Task: estimate the HSE result for a freestanding sheet of BiSbSeTe₂.
Answer: computed electronic band gap 1.17 eV